DFT results

| Compound | Space group | Case | Method | Remark | Result |
|---|---|---|---|---|---|
| SrMnTeO6 | P312 | (11-20) surface, 5.1 Å film | BEEF-vdW | - | highest spin moment of any atom 2.539 Bohr magnetons |
| hexagonal iron germanide | P6/mmm | Nb(Ge) (site 2 of 2), 1 in every 18 substituted | DFT (PBEsol) | - | a-axis lattice constant 4.906 Å; length of lattice vector c 3.991 Å; mean distance between the dopant and its 6 nearest neighbours 2.513 Å; change in cell volume per atom 0.749 % |
| Au5MnY3 | R-3 | - | DFT (PBEsol) | - | mean density of states in a window of roughly ±0.4 eV centred on EF 0.612 states/eV per atom; spin polarization around the Fermi energy -9.51 %; highest spin moment of any atom 3.914 Bohr magnetons |
| Ag4GaZn8 | Pmm2 | Cd(Ag) (site 3 of 4), x_Cd = 12.5% | DFT (r2SCAN) | - | mean density of states in a window of roughly ±0.4 eV centred on EF 0.257 states/eV per atom |
| CuGa3Y2Zn4 | P-4m2 | - | DFT (r2SCAN) | - | mean density of states in a window of roughly ±0.4 eV centred on EF 0.324 states/eV per atom |
| CuP2BiSe6 | R-3 | - | r²SCAN+D3(BJ) | - | mh* (harmonic average over directions) 0.968 mₑ |
| FePV | Pnma | - | HSE03 | - | calculated band-gap energy 0.00 eV |
| NbAu | P4/mmm | (110) surface, 10.0 Å film | DFT (PBEsol) | - | surface energy 2.02 J/m^2 |
| nickel(II) telluride (NiTe) | R3m | (11-20) surface plane, film thickness 5.2 Å | hybrid DFT (HSE06) | - | calculated band-gap energy 0.00 eV |
| Sr2Pt2In | C2/c | (010) surface, 8.9 Å film | DFT (r2SCAN) | - | vacuum work function 3.06 eV |
| GeHf2Nb3Si2V | Amm2 | - | DFT (PBEsol) | - | mean atomic volume 16.6 Å³/atom |
| Cl4Cs2CuI2Mn | Fmmm | - | DFT (r2SCAN) | - | average distance between each I atom and its closest neighbour 2.675 Å |
| CrN6Ti5 (010) surface | C2/m | film thickness 13.3 Å | DFT (PBEsol) | not the ground state | magnetic moment 0.16 μ_B/atom |
| BeS5Zn4 (11-20) surface | R3m | film thickness 3.7 Å | hybrid DFT (HSE06) | - | calculated lowest direct bandgap 4.256 eV |
| TiTa2NbC3 | R3m | neutral Ta-on-Nb antisite, 28-atom cell | DFT (r2SCAN) | - | average nearest-neighbor outward relaxation at the defect site -0.009 Å; maximum atomic displacement in the host lattice 0.014 Å |
| NbTi5Si6 | Immm | Ge substituting for Si (site 1 of 3), 1 in 12 | DFT (r2SCAN) | - | substitutional energy 0.20 eV |
| Ga2InTe4 | I-4 | Ga(In)⁰, 35-site supercell | AM05 | - | mean density of states in a window of roughly ±0.4 eV centred on EF 0.492 states/eV per atom |
| SrCo2Ga9 | P6/mmm | - | DFT (PBEsol) | doubtful | mean density of states in a window of roughly ±0.4 eV centred on EF 0.245 states/eV per atom |
| β′-Mg9Si5 | - | Sn(Mg) (4-fold site), 1 in every 18 substituted | PET-OMat-S (machine-learned potential) | - | substitutional energy 0.79 eV |
| AlRu3Sc2 (010) surface | Cmmm | film thickness 6.6 Å | r²SCAN+SOC | doubtful | mean density of states in a window of roughly ±0.2 eV centred on EF 1.037 states/eV per atom |
| K2N2Cl | C2/m | - | DFT (LDA) | - | calculated band-gap energy 0.00 eV |
| MgFeIr2 | Fm-3m | (110) surface, 4.3 Å film | hybrid DFT (HSE06) | - | magnetic moment 0.99 μ_B/atom |
| Zn5CdS2SeTe3 | Cm | - | DFT (PBEsol) | - | mean atomic volume 24.9 Å³/atom |
| BiGaO3 | R-3 | - | hybrid DFT (HSE06) | doubtful: it relaxed to a cell whose proportions differ from the given one's by over 8% | calculated lowest direct bandgap 4.681 eV |
| CoK2N6NaO12 | Fm-3 | - | sX-LDA | - | calculated widest band gap in the vicinity of the Fermi level 4.717 eV; calculated E_gap (HOMO-LUMO) 4.717 eV |
| InNTi2 MAX phase | - | Ga(In), 1 in every 8 substituted | r²SCAN-L | doubtful: it includes the strain energy of another functional's geometry | substitutional energy -0.37 eV |
| B2FeMn (010) surface | Amm2 | film thickness 5.8 Å | PBEsol+DMFT | - | largest lasting magnetic moment of any d shell in the paramagnetic regime 3.377 Bohr magnetons; largest instantaneous d-shell magnetic moment 3.569 Bohr magnetons |
| K2S4SbY | P2/m | Cu(i)⁰, 32-atom supercell, elemental reference states | DFT (LDA) | doubtful: it includes the strain energy of another functional's geometry | E_f 1.35 eV |
| SrCo2Sb2 | I4/mmm | (100) surface, 8.6 Å film | DFT (PBEsol) | - | magnetic moment 0.25 μ_B/atom |
| Al3Ru6TaTi2 | P-3m1 | Ti(Al)⁰ (site 1 of 2), 36-site supercell | HSEsol | - | mean density of states in a window of roughly ±0.4 eV centred on EF 0.451 states/eV per atom |
| BiCaCu (010) surface | Pnma | film thickness 4.6 Å | DFT (PBEsol) | - | mean nearest-neighbor separation 2.673 Å; film thickness t from the outermost nuclear positions 2.792 Å; shortest interatomic distance 2.543 Å |
| ordered Ga0.25Al0.75As | I-42m | Ga(Al)⁰ (site 2 of 2), 32-atom supercell, elemental reference states | DFT (PBEsol) | - | E_f 0.26 eV |